Calculations on ordered ZnTe0.5S0.5 (P-4m2) with r2SCAN yield a max. polar LO freq. of 295 cm⁻¹.
With r2SCAN, we obtain for CsPrMo2O8 (Pccm) a max. polar LO freq. of 966 cm⁻¹.
Calculations on KSnSb (P6_3mc) with r²SCAN and r²SCAN+rVV10 yield a max. polar LO freq. of 178 cm⁻¹.
Calculations on Pb2(C2O4)Cl2 (C2/m) with r2SCAN yield a max. polar LO freq. of 1731 cm⁻¹.
Calculations on YAgMgF6 (P42nm) with r2SCAN yield a max. polar LO freq. of 545 cm⁻¹.
With r²SCAN and HSE06, we obtain for Eu7Cl2F12 (P-6) a max. polar LO freq. of 383 cm⁻¹.
Calculations on KMnF4 (P21/c) with r²SCAN+U and HSE06 yield a max. polar LO freq. of 712 cm⁻¹.
With r²SCAN and HSE06, we obtain for zinc-blende MnSe (F-43m) a max. polar LO freq. of 259 cm⁻¹.
Calculations on LiInMo2O8 (C2/c) with r2SCAN yield a max. polar LO freq. of 972 cm⁻¹.
Calculations on Na3Nd(BO3)2 (P21/c) with r2SCAN yield a max. polar LO freq. of 1399 cm⁻¹.
Calculations on CuGa2AsTe2 (I-4m2) with r²SCAN and r²SCAN+rVV10 yield a max. polar LO freq. of 262 cm⁻¹.
With r²SCAN+U and HSE06, we obtain for MnIn3O6 (R-3) a max. polar LO freq. of 663 cm⁻¹.
Calculations on ordered Mg0.75Zn0.25O (Pmmm) with r2SCAN yield a max. polar LO freq. of 687 cm⁻¹.
With r2SCAN, we obtain for LaAlTeO6 (P-31c) a max. polar LO freq. of 779 cm⁻¹.
Calculations on ZnMnO2 (Pna2_1) with r²SCAN+U and HSE06 yield a max. polar LO freq. of 578 cm⁻¹.
With r2SCAN, we obtain for α-BiAsO4 a max. polar LO freq. of 899 cm⁻¹.
Calculations on InS (R-3m) with r²SCAN and r²SCAN+rVV10 yield a max. polar LO freq. of 316 cm⁻¹.
With r²SCAN+U and HSE06, we obtain for Ca2MnO3 (P-3m1) a max. polar LO freq. of 583 cm⁻¹.
With r²SCAN and r²SCAN+rVV10, we obtain for Cu2InAlTe4 (I-4) a max. polar LO freq. of 313 cm⁻¹.
Calculations on IrSb3 (Im-3) with r2SCAN yield a max. polar LO freq. of 212 cm⁻¹.
With r2SCAN, we obtain for MgCd4O5 (I-4) a max. polar LO freq. of 554 cm⁻¹.
Calculations on BaCa2(PO4)2 (R-3) with r2SCAN yield a max. polar LO freq. of 1118 cm⁻¹.
Calculations on Ni(BF4)F (C2/c) with r²SCAN+U and HSE06 yield a max. polar LO freq. of 1175 cm⁻¹.
With r2SCAN, we obtain for CaZnOS (Cmc21) a max. polar LO freq. of 613 cm⁻¹.